isolated Co adatom on single-layer MoSe2 / rev-vdW-DF2 (remark: the same calculation in r2SCAN+rVV10 missed its lab check on barriers; assumes that the spin changes freely along the path) / lowest-barrier direction's hop activation energy 1.129 eV
Sn adatom on Cu(110) / DFT (PBEsol) (remark: the same calculation in r2SCAN+rVV10 missed its lab check on barriers) / lowest-barrier direction's hop activation energy 0.262 eV / hopping diffusion barrier along the second easiest direction 1.274 eV / surface exchange barrier 0.335 eV
single Ag adatom on 3% biaxially tensile-strained Ru(0001) / RPBE (remark: not checked against measurements) / lowest-barrier direction's hop activation energy 0.060 eV
one W atom adsorbed on Si(111) with each topmost Si atom capped by a single F / HSE06//r²SCAN+rVV10 (remark: the same calculation in r2SCAN+rVV10 missed its lab check on barriers; the adatom is metastable, as it's lower once it enters or rearranges the surface; it may sink or react before it hops; assumes that the spin changes freely along the path; an idealized termination) / lowest-barrier direction's hop activation energy 1.288 eV
isolated Rh adatom on clean m-HfO2(-111) / r²SCAN+rVV10 (remark: this method missed its lab check on barriers; the adatom is metastable, as it's lower once it enters or rearranges the surface; it may sink or react before it hops) / lowest-barrier direction's hop activation energy 0.667 eV / hopping diffusion barrier along the second easiest direction 0.846 eV
lone Au adatom on 1.5% biaxially compressed Ta(110) / DFT (PBEsol) (remark: not checked against measurements) / lowest-barrier direction's hop activation energy 0.411 eV
a single Pd adatom on Os(0001) / r²SCAN+rVV10 (remark: this method missed its lab check on barriers) / lowest-barrier direction's hop activation energy 0.214 eV
isolated Pd adatom on single-layer WSe2 / rev-vdW-DF2 (remark: the same calculation in r2SCAN+rVV10 missed its lab check on barriers) / lowest-barrier direction's hop activation energy 0.295 eV
single Ge adatom on clean RuAl(110) / r²SCAN+rVV10 (remark: this method missed its lab check on barriers; the program warned about an electronic state; the slab's magnetism may be an artefact) / lowest-barrier direction's hop activation energy 1.069 eV